crystal	space group	case	theory	result
tetragonal In3NSb2(100) slab	I-4m2	6.3 Å slab	PET-OMat-S (machine-learned potential)	E_surf 0.34 J/m²
Rb2Hg3Sn2S8	P-1	-	r2SCAN+D3(BJ)-ATM	electron effective mass 0.32 mₑ